Cu1 Ti1 [P-6m2], at 7.5 GPa
functional: PBEsol
average DOS within approximately ±0.2 eV of the Fermi level: 0.972 states/eV per atom
avg. Fermi velocity vF: 3.143 10⁵ m/s

Pt2 S6 Ta1 [C2/m]
functional: r²SCAN+D3(BJ)
average DOS within approximately ±0.2 eV of the Fermi level: 0.500 states/eV per atom

Al4 Ti2 W3 [C222]
functional: PBE
average DOS within approximately ±0.2 eV of the Fermi level: 0.765 states/eV per atom

C2 Ge1 Mn6 Zn1 [P4/mmm]
functional: PBE
average DOS within approximately ±0.2 eV of the Fermi level: 0.721 states/eV per atom
spin polarization P close to the Fermi level: -37.55 %
maximum local spin moment: 1.677 Bohr magnetons

Ni2 P2 Y1 [I4/mmm], on the lattice of YNi2Si2
functional: PBEsol
average DOS within approximately ±0.2 eV of the Fermi level: 0.328 states/eV per atom
Drude plasma energy ħω_p averaged over directions: 4.219 eV
unscreened plasma energy in the basal plane: 4.004 eV
c-axis Drude plasma frequency: 4.619 eV
direction-averaged ρλ: 15.03 10⁻¹⁶ Ω m²
basal-plane ρλ: 16.93 10⁻¹⁶ Ω m²

Al4 Pd1 Zn1 [I422], -1.2% biaxial strain in the (100) plane
functional: PBE
average DOS within approximately ±0.2 eV of the Fermi level: 0.357 states/eV per atom
ΔE vs. the undeformed cell: 2.887 meV/atom
mean in-plane stress (negative in compression): -2.191 GPa

C1 Ge1 Ni1 [F-43m]
functional: r2SCAN
average DOS within approximately ±0.2 eV of the Fermi level: 0.364 states/eV per atom
avg. Fermi velocity vF: 5.634 10⁵ m/s

TiNbAl4 [F222]
functional: PBE
average DOS within approximately ±0.2 eV of the Fermi level: 1.036 states/eV per atom
spin polarization P close to the Fermi level: 11.49 %
maximum local spin moment: 0.321 Bohr magnetons

MoWP2Br2 [P-6m2]
functional: LDA (VWN)
average DOS within approximately ±0.2 eV of the Fermi level: 0.892 states/eV per atom

TaWN2 [P-6m2]
functional: PBE
average DOS within approximately ±0.2 eV of the Fermi level: 0.403 states/eV per atom
avg. Fermi velocity vF: 5.755 10⁵ m/s

Nb1 Se4 W1 [P-6m2]
functional: PBE
average DOS within approximately ±0.2 eV of the Fermi level: 0.460 states/eV per atom

C1 N3 Nb3 V1 [Pmm2]
functional: r2SCAN
average DOS within approximately ±0.2 eV of the Fermi level: 0.511 states/eV per atom

LuRu3C [Pm-3m]
functional: r2SCAN
average DOS within approximately ±0.2 eV of the Fermi level: 0.558 states/eV per atom

S1 Se1 Ti1, 2D form, +2.4% biaxial strain in its plane
functional: PBEsol
average DOS within approximately ±0.2 eV of the Fermi level: 0.164 states/eV per atom

Br1 Cu2 N2 V1 [P-6m2]
functional: r2SCAN
average DOS within approximately ±0.2 eV of the Fermi level: 0.427 states/eV per atom
spin polarization P close to the Fermi level: 7.12 %
maximum local spin moment: 0.833 Bohr magnetons

MgIn [P4/mmm], +2% biaxial strain in the (110) plane, other dimensions held
functional: revTPSS
average DOS within approximately ±0.2 eV of the Fermi level: 0.408 states/eV per atom
avg. Fermi velocity vF: 12.69 10⁵ m/s
ΔE vs. the undeformed cell: 5.047 meV/atom
mean in-plane stress (negative in compression): 2.049 GPa